compound; space group; system; theory; remark; ω_max(Γ) [cm-1]
GeSi6C; P3m1, #156; +1.5% biaxial strain in the (0001) plane, other dimensions held; HSE06; without LO-TO splitting; 652
MnRhTe; F-43m, #216; -; LDA; without LO-TO splitting; 215
M'-LuTaO4; P2/c; +2.4% biaxial strain in the (100) plane, other dimensions held; r2SCAN; without LO-TO splitting; 808
Cu2HgSiSTe2Se; Cm; +2.4% shear strain between [001] and [010]; PET-OMat-S (machine-learned potential); without LO-TO splitting; 440
MgRh2NiC; P4/mmm, #123; -2.4% biaxial strain in the (110) plane, other dimensions held; HISS; without LO-TO splitting; 579
niggliite (PtSn); -; -0.75% biaxial strain in the (0001) plane; PBEsol; without LO-TO splitting; 189
Y5LuN6; C2/m, #12; -; PBEsol; without LO-TO splitting; 563
Ti2Cr; Cmcm, #63; -; HISS; without LO-TO splitting; 337
LaCd2; Fd-3m, #227; -; PET-OMat-S (machine-learned potential); without LO-TO splitting; 159
Ta3Pd; Cmmm, #65; -; PBEsol; without LO-TO splitting; 185
TiPd2O6; P-31m, #162; -; r2SCAN; without LO-TO splitting; 717
SrNi; P63/mmc, #194; on the lattice of BaNi; HSE06; without LO-TO splitting; 216
ZnNbF6; P312; at 10 GPa; SevenNet-l3i5 (machine-learned potential); without LO-TO splitting; 626
PdPt5; C2/m, #12; -; r2SCAN; without LO-TO splitting; 203
BaRu2P2; I4/mmm, #139; -; PBEsol; without LO-TO splitting; 382
PbAgO2; P4/mmm, #123; -; PBEsol; without LO-TO splitting; 533
In2Al2AsSb3; R3m, #160; -; PBEsol; without LO-TO splitting; 340
In4BPAs4; Imm2, #44; -; PBEsol; without LO-TO splitting; 478
Bi4SeTe5; R-3m; +0.8% uniaxial strain along [1-100]; r2SCAN+rVV10; without LO-TO splitting; 152
VPO5; P4/nmm; -; HSE06+D3; without LO-TO splitting; 1169
AgGa2SbTe2; I-4m2, #119; -; LDA; without LO-TO splitting; 225
PbGe; P3m1; -; PBEsol; without LO-TO splitting; 225
PbGe2; Imm2, #44; on the lattice of SnGe2; PBEsol; without LO-TO splitting; 270
BaSiSe3; C2/m, #12; -; PBEsol; without LO-TO splitting; 460
AuNCO; Cmcm, #63; -; PBEsol; without LO-TO splitting; 2188
Sc2NiAs; Amm2, #38; -2% biaxial strain in the (001) plane; PBEsol; without LO-TO splitting; 285
ZrSi2-type HfSi2; -; -; SOGGA; without LO-TO splitting; 453
YSc2InN4; Cmmm, #65; +1% biaxial strain in the (001) plane, other dimensions held; PBEsol; without LO-TO splitting; 608
ScPdAg; Cmcm; -; PBEsol; without LO-TO splitting; 247
CdSnPSb; I212121; -; PET-OMAD-S (machine-learned potential); without LO-TO splitting; 304
AgNi2Cu3; P6/mmm; -; PBEsol; without LO-TO splitting; 378
HfRuI6; P-31m, #162; -0.75% biaxial strain in the (0001) plane; PET-MAD-S 1.6+D3(BJ) (machine-learned potential); without LO-TO splitting; 198